{"compound": "ordered Hf0.25Ti0.75Si", "space_group": "No. 47", "method": "rev-vdW-DF2", "calculated VBM–CBM gap [eV]": 0.00}
{"compound": "C20H28F2O4", "space_group": "P21/c", "method": "r²SCAN+D3(BJ)", "calculated VBM–CBM gap [eV]": 4.34}
{"compound": "Ti2MoGe2Si4", "space_group": "C222", "system": "+1.5% biaxial strain in the (100) plane", "method": "hybrid DFT (HSE06)", "calculated VBM–CBM gap [eV]": 0.00}
{"compound": "InSb4Te7", "space_group": "No. 164", "method": "r²SCAN+D3(BJ)", "calculated VBM–CBM gap [eV]": 0.00}
{"compound": "RbNa2MnO4", "space_group": "No. 82", "system": "lattice parameters set to RbNa2ReO4 values", "method": "DD-r²SCANH", "calculated VBM–CBM gap [eV]": 5.07}
{"compound": "W3S2Se2Te2", "space_group": "No. 156", "system": "-1% biaxial strain parallel to (0001)", "method": "DFT-LDA", "remark": "doubtful: the gap is so narrow that the bands may be crossed or inverted", "calculated VBM–CBM gap [eV]": 0.05}
{"compound": "TaN", "space_group": "No. 189", "system": "uniaxial ε_[1-100] = +3%, ε⊥ = 0", "method": "DFT-LDA", "calculated VBM–CBM gap [eV]": 0.00, "lab value": "unstrained TaN (ε, hexagonal, P-62m): band gap 0 eV (a metal, no gap)"}
{"compound": "Hf2TiPd4Bi4", "space_group": "Pm", "method": "hybrid DFT (HSE06)", "calculated VBM–CBM gap [eV]": 0.00}
{"compound": "Cs2PdS2", "space_group": "No. 36", "system": "-2.4% biaxial strain parallel to (100)", "method": "GW (G0W0 from PBE)", "calculated VBM–CBM gap [eV]": 2.18}
{"compound": "CSe2", "space_group": "No. 136", "method": "DD-RSH-CAM", "calculated VBM–CBM gap [eV]": 4.67}
{"compound": "Mg3SSe2", "space_group": "P3m1", "method": "DFT (r2SCAN)", "calculated VBM–CBM gap [eV]": 3.41}
{"compound": "Sc2Al", "space_group": "No. 194", "system": "-0.5% biaxial strain parallel to (10-10)", "method": "DFT (PBEsol)", "calculated VBM–CBM gap [eV]": 0.00}
{"compound": "Ni2Te", "space_group": "No. 63", "system": "lattice parameters set to Ni2Se values", "method": "HSE03", "calculated VBM–CBM gap [eV]": 0.00}
{"compound": "Cu3BiO4", "space_group": "No. 194", "method": "rev-vdW-DF2", "calculated VBM–CBM gap [eV]": 0.00}
{"compound": "CdSnBi2", "space_group": "Fm-3m", "method": "HSEsol", "calculated VBM–CBM gap [eV]": 0.00}
{"compound": "PbAl2ZrO6", "space_group": "No. 155", "method": "DFT-LDA", "calculated VBM–CBM gap [eV]": 2.08}
{"compound": "B6As5Sb", "space_group": "No. 6", "method": "sX-LDA", "calculated VBM–CBM gap [eV]": 1.20}
{"compound": "C14H8Se2", "space_group": "P21/c", "system": "on the lattice of C14H8S2", "method": "GW (G0W0 from PBEsol)", "calculated VBM–CBM gap [eV]": 3.78}
{"compound": "PbI2", "space_group": "No. 62", "method": "GW (G0W0 from r²SCAN)", "calculated VBM–CBM gap [eV]": 3.08, "lab value": "PbI2 (P-3m1): band gap 2.3 eV"}
{"compound": "3R-AgGaO2", "system": "+0.75% biaxial strain parallel to (0001)", "method": "DFT-LDA", "calculated VBM–CBM gap [eV]": 0.61, "lab value": "unstrained AgGaO2 (α, delafossite, R-3m): band gap 2.38 eV"}
{"compound": "K3SbO4", "space_group": "No. 218", "system": "-4.5% biaxial strain parallel to (001)", "method": "DFT (PBEsol)", "calculated VBM–CBM gap [eV]": 2.71}
{"compound": "Sc2S2Se", "space_group": "Immm", "system": "+3% shear strain between [001] and [100]", "method": "DFT (PBEsol)", "calculated VBM–CBM gap [eV]": 1.02}
{"compound": "Ba2CdO3", "space_group": "Pnma", "method": "DFT (r2SCAN)", "calculated VBM–CBM gap [eV]": 2.43}
{"compound": "C2H9N4O4As", "space_group": "No. 9", "system": "lattice parameters set to C2H9N4O4P values", "method": "RS-DDH", "calculated VBM–CBM gap [eV]": 8.30}